Formula, Symmetry, System, Functional, Remark, Result
Ba1 Bi1 Cu1(10-12) surface, P63/mmc, "CuBi-terminated, with 2 Ba beneath", r2SCAN+rVV10, -, surface energy 0.7 J/m2
O1 Zn1, -, "diffusion of interstitial Hf, +4 charge state", r2SCAN, this method missed its lab check, migration barrier (within the (0 0 1) plane) 1.87 eV
spinel MgSc2Se4, Fd-3m, Li on Mg's site, DD-RSH-CAM, further charges may be stable, transition level above valence band (+1/-1) 0.31 eV; transition level below conduction band (+1/-1) 2.17 eV
C3 Mn1 N3 Na1(11-20) surface, R-3, "terminated by N (out of CN2), with C, N, CN (out of CN2), C, Na2Mn2, C and CN2 beneath, from the bulk band edges", HSE06, -, electron affinity 4.5 eV